TM run on γ-BeCu finished: electronic DOS in a window of about ±0.2 eV centered on the Fermi energy = 0.246 states/eV per atom, mean carrier speed at the Fermi energy = 11.10 10⁵ m/s
HISS run on La4ZnAl2 (space group R-3m), (10-11) surface, 4.5 Å film finished: computed energy gap = 0.00 eV
MGGAC run on PrCo2B2 (space group I4/mmm) finished: electronic DOS in a window of about ±0.2 eV centered on the Fermi energy = 0.909 states/eV per atom, spin polarization near the Fermi level = 62.00 %, largest local magnetic moment (spin contribution) = 2.030 μ_B
PET-OMat-S+D3(BJ) (machine-learned potential) run on K2SrCd2O4 (space group C2/m), Ba substituting for K, 1 in 6 finished: substitution energy = -1.84 eV
r²SCAN+rVV10 run on K2PdF3Cl (space group Amm2), neutral vacancy on the Cl sublattice (V_Cl), 28-atom simulation cell finished: net spin magnetic moment per cell = 1 μ_B, largest local magnetic moment (spin contribution) = 0.667 μ_B
PBEsol run on BaSr3Sb4O14 (space group Amm2) finished: E_form = -2.11 eV atom⁻¹
r²SCAN run on YCu4 (space group I4/mmm), (001) surface, 4.4 Å film finished: surface formation energy = 1.22 J/m2
PBEsol run on CuAl6 (space group Fmmm) finished: electronic DOS in a window of about ±0.4 eV centered on the Fermi energy = 0.350 states/eV per atom
PBEsol run on UCuGe (space group P-6m2), (11-20) slab, 8.2 Å thick film finished: surface formation energy = 1.76 J/m2
r²SCAN+D3(BJ)-ATM run on GaAl3As4 (space group Cm), Ga-site Ge (Ge_Ga) (site 1 of 2), substituted fraction x = 1/4 finished: substitution energy = 1.71 eV
HSE06 run on Cd8Se7Te (space group Pm), Se-site P (P_Se) (site 4 of 5), substituted fraction x = 1/14 (remark: doubtful: a missing or small moment may come from starting with too little spin, or none) finished: computed maximum bandgap in the neighbourhood of the Fermi energy = 1.098 eV, computed gap between the highest occupied and lowest unoccupied levels = 0.000 eV
PBEsol run on Fe2Co3Pt (space group P-3m1), neutral vacancy on the Co sublattice (V_Co) (11-fold site), 36-atom simulation cell finished: electronic DOS in a window of about ±0.4 eV centered on the Fermi energy = 0.946 states/eV per atom, spin polarization near the Fermi level = -38.31 %, net spin magnetic moment per cell = 62.37 μ_B, largest local magnetic moment (spin contribution) = 2.830 μ_B
PBEsol+DMFT run on KRbMnF5 (space group Pmmm) finished: largest local d moment surviving at long times in the paramagnet = 3.913 μ_B, largest instantaneous d-shell magnetic moment = 3.965 μ_B
vdW-DF3-opt2 run on CaPd6As4 (space group P-6m2), As-site Zn (Zn_As) (9-fold site), substituted fraction x = 1/12 finished: substitution energy = -0.74 eV
HISS+SOC run on K2NaSbO4 (space group I-4) finished: electron band mass = 0.50 mₑ
PBEsol run on FeCr2O4 (space group Cmcm), neutral H interstitial, 42-atom cell, from the pure elements finished: formation enthalpy = 1.00 eV